At the PBEsol+DMFT at 600 K with a fixed double counting, paramagnetic level, Nb₇Zr in R3̄m shows a DMFT bandgap Eg in the PM phase of 0.0 eV, a mass renormalisation factor within DMFT of 1.09, a DMFT Sommerfeld coefficient per mole of formula units of 34.0 mJ/(mol K²), a DMFT instantaneous local magnetic moment of 1.747 μ_B and a DMFT persistent local moment of 0.14 μ_B.
According to r²SCAN+DMFT at 600 K with U = 7.8 eV, paramagnetic, Cs₂O₉V₄ in I4̄2d (u: 7.8, double counting: following, bands: r2scan, kelvin: 600) has a DMFT bandgap Eg in the PM phase of 1.4 eV, a largest long-time local moment (z component, paramagnetic DMFT) of 0.99 μ_B and a largest single-axis instantaneous local moment from dynamical mean-field theory of 1.58 μ_B.
According to r²SCAN+DMFT at 600 K, paramagnetic, Ba₂O₁₀Ru₃ in C2/m (double counting: following, bands: r2scan, kelvin: 600) has a DMFT bandgap Eg in the PM phase of 0.0 eV, a largest long-time local moment (z component, paramagnetic DMFT) of 1.89 μ_B and a largest single-axis instantaneous local moment from dynamical mean-field theory of 2.36 μ_B.
At the PBEsol+DMFT at 600 K with a fixed double counting, paramagnetic level, Cr₅GaSe₈ in C2/m (double counting: fixed, bands: pbesol, kelvin: 600) shows a DMFT bandgap Eg in the PM phase of 0.5 eV, a DMFT persistent local moment of 3.25 μ_B and a largest single-axis instantaneous local moment from dynamical mean-field theory of 3.47 μ_B.
According to PBEsol+DMFT at 600 K with U = 5.9 eV and a fixed double counting, paramagnetic, Ca₆FeSb₂ in P6̄2m (u: 5.9, double counting: fixed, bands: pbesol, kelvin: 600) has a DMFT bandgap Eg in the PM phase of 0.0 eV, a largest long-time local moment (z component, paramagnetic DMFT) of 2.46 μ_B and a largest single-axis instantaneous local moment from dynamical mean-field theory of 2.58 μ_B.
According to PBEsol+DMFT at 600 K with a fixed double counting, paramagnetic, LaPd₃S₄ in Pm3̄n has a DMFT bandgap Eg in the PM phase of 0.0 eV, a mass renormalisation factor within DMFT of 1.12, a DMFT Sommerfeld coefficient per mole of formula units of 10.0 mJ/(mol K²), a largest single-axis instantaneous local moment from dynamical mean-field theory of 0.83 μ_B and a largest long-time local moment (z component, paramagnetic DMFT) of 0.10 μ_B.
At the r²SCAN+DMFT at 600 K with a fixed double counting, paramagnetic level, HfFe3Co8Ga4 in R-3m shows a DMFT bandgap Eg in the PM phase of 0.0 eV, a largest single-axis instantaneous local moment from dynamical mean-field theory of 2.84 μ_B and a largest long-time local moment (z component, paramagnetic DMFT) of 2.64 μ_B.
At the PBEsol+DMFT at 600 K with a fixed double counting, paramagnetic level, AlFe₅Mn₂ in I4/mmm shows a DMFT bandgap Eg in the PM phase of 0.0 eV, a largest single-axis instantaneous local moment from dynamical mean-field theory of 3.20 μ_B and a largest long-time local moment (z component, paramagnetic DMFT) of 2.78 μ_B.
According to PBEsol+DMFT at 600 K with a fixed double counting, paramagnetic, AsNbTi in Pnma has a DMFT bandgap Eg in the PM phase of 0.0 eV, a mass renormalisation factor within DMFT of 1.16, a DMFT Sommerfeld coefficient per mole of formula units of 5.1 mJ/(mol K²), a DMFT instantaneous local magnetic moment of 1.71 μ_B and a DMFT persistent local moment of 0.11 μ_B.
At the PBEsol+DMFT at 600 K with a fixed double counting, paramagnetic level, NiSr₆ in Pnma shows a DMFT bandgap Eg in the PM phase of 0.0 eV, a mass renormalisation factor within DMFT of 1.00, a DMFT Sommerfeld coefficient per mole of formula units of 8.7 mJ/(mol K²), a largest single-axis instantaneous local moment from dynamical mean-field theory of 0.78 μ_B and a largest long-time local moment (z component, paramagnetic DMFT) of 0.02 μ_B.
At the PBEsol+DMFT at 600 K with a fixed double counting, paramagnetic level, C₂HfTa₃ in P3̄m1 shows a DMFT bandgap Eg in the PM phase of 0.0 eV, a mass renormalisation factor within DMFT of 1.04, a DMFT Sommerfeld coefficient per mole of formula units of 5.8 mJ/(mol K²), a largest single-axis instantaneous local moment from dynamical mean-field theory of 1.64 μ_B and a largest long-time local moment (z component, paramagnetic DMFT) of 0.05 μ_B.
According to PBEsol+DMFT at 600 K with a fixed double counting, paramagnetic, C₃Nb₂Zr₂ in C2/m has a DMFT bandgap Eg in the PM phase of 0.0 eV, a mass renormalisation factor within DMFT of 1.05, a DMFT Sommerfeld coefficient per mole of formula units of 5.6 mJ/(mol K²), a largest single-axis instantaneous local moment from dynamical mean-field theory of 1.67 μ_B and a largest long-time local moment (z component, paramagnetic DMFT) of 0.08 μ_B.
At the r²SCAN+DMFT at 600 K with a fixed double counting, paramagnetic level, Bi₂NiZr₆ in P6̄2m shows a DMFT bandgap Eg in the PM phase of 0.0 eV, a mass renormalisation factor within DMFT of 1.00, a DMFT Sommerfeld coefficient per mole of formula units of 16.4 mJ/(mol K²), a largest single-axis instantaneous local moment from dynamical mean-field theory of 1.06 μ_B and a largest long-time local moment (z component, paramagnetic DMFT) of 0.10 μ_B.
According to PBEsol+DMFT at 600 K with a fixed double counting, paramagnetic, MnCo3Si4 in R3 has a DMFT bandgap Eg in the PM phase of 0.0 eV, a mass renormalisation factor within DMFT of 1.46, a DMFT Sommerfeld coefficient per mole of formula units of 23.2 mJ/(mol K²), a largest single-axis instantaneous local moment from dynamical mean-field theory of 1.84 μ_B and a largest long-time local moment (z component, paramagnetic DMFT) of 0.48 μ_B.
At the PBEsol+DMFT at 600 K with a fixed double counting, paramagnetic level, S₄Ti₅ in I4/m shows a DMFT bandgap Eg in the PM phase of 0.0 eV, a mass renormalisation factor within DMFT of 1.29, a DMFT Sommerfeld coefficient per mole of formula units of 20.9 mJ/(mol K²), a largest single-axis instantaneous local moment from dynamical mean-field theory of 1.63 μ_B and a largest long-time local moment (z component, paramagnetic DMFT) of 0.22 μ_B.
According to PBEsol+DMFT at 600 K with a fixed double counting, paramagnetic, Co₅GaMn₄ in R3̄m (double counting: fixed, bands: pbesol, kelvin: 600) has a DMFT bandgap Eg in the PM phase of 0.0 eV, a largest long-time local moment (z component, paramagnetic DMFT) of 3.37 μ_B and a largest single-axis instantaneous local moment from dynamical mean-field theory of 3.57 μ_B.